At the detailed balance with unit sticking on optB88-vdW//rev-vdW-DF2 level, PF$_3$ on Al-terminated Ni$_2$Al$_3$(10-11) (remark: the same calculation in rev-vdW-DF2 missed its lab check on binding energies; an adsorbate has partly split; some starts fell apart, so it may be short-lived) shows a log10 of the desorption rate constant in s⁻¹ (200 °C) of -3.5, a log10 of the desorption rate constant in s⁻¹ (300 °C) of -0.1 and a log10 of the desorption rate constant in s⁻¹ (400 °C) of 2.2.
According to detailed balance with unit sticking on rev-vdW-DF2, Ni(PF$_3$)$_4$ on Al-terminated NiAl(100) (remark: this method missed its lab check on binding energies; some starts fell apart, so it may be short-lived) has a log10 of the desorption rate constant in s⁻¹ (200 °C) of 13.0, a log10 of the desorption rate constant in s⁻¹ (300 °C) of 13.6 and a log10 of the desorption rate constant in s⁻¹ (400 °C) of 14.0.
According to detailed balance with unit sticking on rev-vdW-DF2, AlCpCl2 adsorbed on Al-terminated D023-ZrAl3(110) (remark: this method missed its lab check on binding energies) has a log10 of the desorption rate constant in s⁻¹ (200 °C) of -6.8, a log10 of the desorption rate constant in s⁻¹ (300 °C) of -2.6 and a log10 of the desorption rate constant in s⁻¹ (400 °C) of 0.3.
According to detailed balance with unit sticking on r2SCAN+rVV10//rev-vdW-DF2, H2O2 adsorbed on Pt(111) (remark: the same calculation in rev-vdW-DF2 missed its lab check on binding energies; some starts fell apart, so it may be short-lived) has a log10 of the desorption rate constant in s⁻¹ (200 °C) of 8.9, a log10 of the desorption rate constant in s⁻¹ (300 °C) of 10.0 and a log10 of the desorption rate constant in s⁻¹ (400 °C) of 10.7.
At the detailed balance with unit sticking on r2SCAN+rVV10//rev-vdW-DF2 level, Al(EtCp)(CH3)2 adsorbed on Al/Ru-terminated RuAl(110) (remark: the same calculation in rev-vdW-DF2 missed its lab check on binding energies; an adsorbate's ring lies on the surface, and has nearly left its metal; the slab's lower magnetic state isn't used) shows a log10 of the desorption rate constant in s⁻¹ (200 °C) of -16.5, a log10 of the desorption rate constant in s⁻¹ (300 °C) of -9.9 and a log10 of the desorption rate constant in s⁻¹ (400 °C) of -5.3.
According to detailed balance with unit sticking on r2SCAN+rVV10//rev-vdW-DF2, cyclo-CH(CH$_2$CH$_3$)CH$_2$CH$_2$CH$_2$CH$_2$ adsorbed on Ir(100) (remark: the same calculation in rev-vdW-DF2 missed its lab check on binding energies) has a log10 of the desorption rate constant in s⁻¹ (200 °C) of 4.4, a log10 of the desorption rate constant in s⁻¹ (300 °C) of 6.6 and a log10 of the desorption rate constant in s⁻¹ (400 °C) of 8.1.